MgI$_{2}$ (magnesium iodide) (space group P3m1), free-standing 2D crystal, 4-layer by HSE06+D3 => VBM depth below vacuum 7.06 eV
FeSbSe (space group P21/c), (010) surface, 9.0 Å film by DFT (r2SCAN) => WF 4.69 eV
In$_{4}$MgO$_{8}$Zn (space group R3m), neutral O-site vacancy (next to 2 In, 1 Mg and 1 Zn), 28-atom supercell by r²SCANh (remark: doubtful) => computed largest E$_{g}$ near the Fermi energy 1.057 eV
GaRh$_{5}$Y$_{6}$ (space group C2/m), neutral Ga antisite on the Rh site (site 3 of 3), 24-atom supercell by DFT (r2SCAN) => mean outward NN displacement Δr around the defect 0.049 Å, displacement d$_{max}$ of the most displaced host atom 0.052 Å
BaIrP (space group P213), C substituting for P, 1 in 16 by PET-OMat-S (machine-learned potential) => substitution energy 3.28 eV
Au$_{2}$BaS$_{4}$Sn (space group I222) by SevenNet-l3i5 (machine-learned potential) => V/N 28.0 A^3/atom
Ba2MgAu (space group R3m), (11-20) surface, 14.2 Å film by SCAN+rVV10 (remark: doubtful: it includes the strain energy of another functional's geometry) => surface energy per unit area 0.53 J m⁻²
Mg$_{2}$O$_{3}$Sr (space group Immm), (010) slab, 4.1 Å thick by rigid-ion Morse (force field) => surface energy per unit area 0.90 J m⁻²
Bi$_{3}$Ga$_{4}$S$_{8}$Sb (space group R$\bar{3}$m) by DFT (LDA) (remark: doubtful: it includes the strain energy of another functional's geometry) => mixing energy relative to GaBiS$_{2}$ and GaSbS$_{2}$ in the R$\bar{3}$m structure -0.714 meV per atom
Ca$_{3}$Ga$_{5}$ (space group P2$_{1}$/m), neutral Ca-site vacancy (next to 4 Ca and 11 Ga), 32-atom supercell by DFT (r2SCAN) => average DOS within approximately ±0.4 eV of the Fermi level 0.319 states/eV per atom
FrVTe2 (space group C2/c), (100) surface, 11.3 Å film by DFT (r2SCAN) => nearest-neighbor distance averaged over all atoms 2.935 Å, slab thickness d between the centres of the outermost atoms 10.48 Å, shortest interatomic contact 2.597 Å
Au2Cu2Sn3Bi (space group P3m1) by DFT (LDA) => average DOS within approximately ±0.2 eV of the Fermi level 0.406 states/eV per atom
Ge$_{4}$Mo$_{3}$Si$_{4}$Ta (space group Pm), neutral Si-site vacancy (next to 2 Ge, 2 Mo, 2 Si and 2 Ta), 24 atoms per supercell, pure elements as reference by DFT (r2SCAN) => ΔE$_{f}$ 2.86 eV
InS$_{2}$SbSe (space group P2$_{1}$/m), free-standing 2D crystal, 2-layer by PBEsol+D3 => CBM depth below vacuum 4.12 eV
Ni$_{4}$Rh (space group I4/m), (110) slab, 4.0 Å thick by DFT (LDA) => net magnetic moment μ 0.73 μ_B/atom
Ni$_{4}$Zn (space group I4/m), (110) slab, 11.7 Å thick by DFT (r2SCAN) (remark: doubtful) => WF 4.37 eV
Ga4AlP3As2 (space group R3m), (11-20) surface, 7.8 Å film by DFT (r2SCAN) => VBM depth below vacuum 5.53 eV
In$_{6}$PSb$_{5}$ (space group C2), (100) slab, 6.8 Å thick by DFT (r2SCAN) => computed min. direct gap 0.542 eV
ZnInGa (space group C2/m), (001) surface, 17.9 Å film by HSE03+SOC => computed electronic band gap 0.00 eV
Al$_{3}$La$_{3}$Si (space group Imm2), (010) slab, 4.4 Å thick by r²SCAN+SOC => WF 3.11 eV
CuLaNiY (space group Amm2), neutral Y-site vacancy, 24-atom supercell by DFT-PBEsol => average DOS within approximately ±0.4 eV of the Fermi level 0.824 states/eV per atom
K2AgVSe4 (space group Fddd), (100) surface, 4.4 Å film by DFT (r2SCAN) => CBM depth below vacuum 3.95 eV
AgCu$_{4}$U (space group F$\bar{4}$3m) by hybrid DFT (HSE06) (remark: not the ground state) => largest atomic spin magnetic moment 2.019 Bohr magnetons
Ba$_{2}$Bi (space group I4/mmm), Sn dopant on a Bi site, doped with 25% tin by DFT-PBEsol => average DOS within approximately ±0.4 eV of the Fermi level 0.569 states/eV per atom